{"compound": "Zn₂GeSiAs₄", "space_group": "I-4", "method": "mBEEF", "direction-averaged hole mass m_h (harmonic mean) [m_0]": 0.176}
{"compound": "Ti₄CN₂O", "space_group": "P2/m", "method": "MACE-MPA-0 (machine-learned potential)", "atomic volume [Å³/atom]": 9.7}
{"compound": "CuAl", "space_group": "P4/mmm", "method": "DFT-HSE06", "calculated band-gap energy [eV]": 0.00, "measured": "CuAl (C2/m): band gap = 0 eV (metallic, no gap)"}
{"compound": "CsRb₂ScP₂O₈", "space_group": "P-3m1", "method": "DFT-HSE06", "remark": "without LO-TO splitting", "ω_max(Γ) [cm^-1]": 1145}
{"compound": "ScTiNi₄Al₂", "space_group": "P4/mmm", "method": "DFT-PBEsol", "remark": "without LO-TO splitting", "ω_max(Γ) [cm^-1]": 355}
{"compound": "Al₂BPAs₂", "space_group": "P3m1", "system": "under 9 GPa pressure", "method": "DFT-r2SCAN", "unit cell dimension a [Å]": 3.634, "unit-cell edge length c [Å]": 9.202, "volumetric mass density [g/cm³]": 3.876, "average nearest-neighbor distance [Å]": 2.196, "distance from phosphorus to the closest atom in its first coordination shell [Å]": 2.172, "longest center-to-vertex distance in the P coordination polyhedron [Å]": 2.302}
{"compound": "WZ gallium monoarsenide", "system": "-1% biaxial strain parallel to (11-20)", "method": "DFT-r2SCAN", "remark": "doubtful: two programs disagree under PBEsol", "directionally averaged lattice thermal conductivity κ_L at 300 K [W/m-K]": 40.68, "c-axis lattice thermal conductivity at 300 K [W/m-K]": 41.26, "average lattice thermal conductivity of the isotopically pure crystal at 300 K [W/m-K]": 41.59, "measured": "unstrained GaAs (F-43m): thermal conductivity = 46 W/(m K) (typical value), thermal conductivity = 0.46 W/(cm K) (300 K)"}
{"compound": "Sn4SeS5", "space_group": "Pm", "method": "MACE-MPA-0 (machine-learned potential)", "remark": "doubtful: it includes the strain energy of another functional's geometry", "E_form [eV atom⁻¹]": -0.33}
{"compound": "ordered Cd₀.₂₅Zn₀.₇₅O", "space_group": "P-4m2", "method": "DFT-PBEsol", "remark": "without LO-TO splitting", "ω_max(Γ) [cm^-1]": 521}
{"compound": "epsilon-tricobalt nitride", "method": "DFT-HSE06", "magnetic moment per atom [μB/atom]": 1.51}
{"compound": "sodium hexafluorotantalate (NaTaF₆)", "space_group": "Fm-3m", "method": "DFT-PBEsol", "remark": "doubtful", "effective mass of electrons [m_0]": 7.40}
{"compound": "Ba₂NiSbO₆", "space_group": "Fm-3m", "method": "DFT-HSE06", "softest optical mode frequency at q = 0 (negative if unstable) [cm^-1]": 133.8}
{"compound": "MgZrSb", "space_group": "P4/nmm", "method": "DFT-HSE06", "electronic DOS in a window of about ±0.2 eV centered on the Fermi energy [states/eV per atom]": 0.244, "Hill-averaged shear modulus G_H [GPa]": 44.25, "Young's modulus E in the Hill approximation [GPa]": 111.2, "single-crystal elastic constant C11 [GPa]": 117.5, "single-crystal elastic constant C12 [GPa]": 56.72, "single-crystal elastic constant C13 [GPa]": 43.08}
{"compound": "AgZn2InO4", "space_group": "I-42m", "system": "-3% uniaxial strain along [110], other dimensions held", "method": "r2SCAN+D4+SOC", "energy relative to the unstrained structure [meV per atom]": 6.512, "uniaxial stress (tension positive) [GPa]": -5.142}
{"compound": "Mo₂SSe₂Te", "space_group": "R3m", "system": "-2.4% biaxial strain parallel to (0001)", "method": "MACE-MPA-0+D3(BJ) (machine-learned potential)", "energy relative to the unstrained structure [meV per atom]": 14.27, "average in-plane stress (tensile positive) [GPa]": -4.942}
{"compound": "BaPbI", "space_group": "R-3m", "method": "MACE-MPA-0+D3(BJ) (machine-learned potential)", "E_form [eV atom⁻¹]": -1.23}
{"compound": "Hf₄N₂AsSb", "space_group": "P-6m2", "method": "SevenNet-l3i5 (machine-learned potential)", "remark": "doubtful: it relaxed to a cell whose proportions differ from the given one's by over 8%", "softest optical mode frequency at q = 0 (negative if unstable) [cm^-1]": 44.73}
{"compound": "ordered W₀.₇₅Mo₀.₂₅N", "space_group": "P3m1", "method": "LDA (VWN)", "electronic DOS in a window of about ±0.2 eV centered on the Fermi energy [states/eV per atom]": 0.623}
{"compound": "LaPt₄Zn", "space_group": "Cmmm", "method": "SCAN+rVV10", "E_form [eV atom⁻¹]": -0.96}
{"compound": "Ti₃Zn", "space_group": "Pm-3n", "method": "DFT-HSE06", "Hill-averaged shear modulus G_H [GPa]": 76.98, "Young's modulus E in the Hill approximation [GPa]": 190.6, "single-crystal elastic constant C11 [GPa]": 244.0, "single-crystal elastic constant C12 [GPa]": 59.78, "single-crystal elastic constant C44 [GPa]": 68.28, "ν_H": 0.238}
{"compound": "Ga₂AlB₂P₅", "space_group": "R3m", "method": "DFT-HSE06", "calculated band-gap energy [eV]": 1.39}
{"compound": "L12 Ni3Ge", "space_group": "Pm-3m", "method": "DFT-PBEsol", "atomic volume [Å³/atom]": 10.9}
{"compound": "Sn₂TaNbO₇", "space_group": "Cm", "system": "[001] axis strained by +3%, remaining dimensions unchanged", "method": "DFT-r2SCAN", "remark": "without LO-TO splitting", "ω_max(Γ) [cm^-1]": 835}
{"compound": "NaLiSn₂Br₆", "space_group": "R3", "method": "DFT-r2SCAN", "unit cell dimension a [Å]": 7.493, "unit-cell edge length c [Å]": 20.03, "volumetric mass density [g/cm³]": 3.820, "average nearest-neighbor distance [Å]": 2.758}
{"compound": "MnIrCoGe", "space_group": "F-43m", "method": "DFT-r2SCAN", "E_form [eV atom⁻¹]": -0.36}
{"compound": "Hf₃In₂Al", "space_group": "P4/mmm", "method": "HSEsol", "atomic volume [Å³/atom]": 20.0}
{"compound": "Hf₆Mn₃Ni₂Ir", "space_group": "Immm", "method": "DFT-PBEsol", "polycrystalline longitudinal sound velocity [km s⁻¹]": 4.526, "shear sound speed (polycrystalline) [km s⁻¹]": 2.308, "Debye temperature Θ_D from the average sound velocity [K]": 308.4}
{"compound": "C₅H₃ClN₂O₂", "space_group": "P1", "system": "under 4 GPa pressure", "method": "rVV10", "remark": "without LO-TO splitting", "ω_max(Γ) [cm^-1]": 3174}
{"compound": "GaAl₃BP₅", "space_group": "R3m", "system": "+2% biaxial strain parallel to (0001)", "method": "DFT-r2SCAN", "lattice strain Δd/d_0 of the (0001) planes [%]": -0.878}
{"compound": "ScSbO₄", "space_group": "Cmmm", "system": "under uniaxial strain of -1.6% in the [010] direction", "method": "DFT-r2SCAN", "energy relative to the unstrained structure [meV per atom]": 3.268, "uniaxial stress (tension positive) [GPa]": -5.199}
{"compound": "AgLaZnIn₂", "space_group": "I4mm", "system": "same cell size and shape as MgLaZnIn₂", "method": "DFT-PBEsol", "basal-plane resistivity due to electron-phonon scattering at 300 K [μΩ·cm]": 22.18, "c-axis ρ_e-ph at 300 K [μΩ·cm]": 37.02, "electron-phonon coupling constant λ": 0.501, "electron MFP at 300 K [nm]": 6.008}
{"compound": "CsGeSbI6", "space_group": "P312", "method": "r2SCAN+SOC", "E_form [eV atom⁻¹]": -0.80}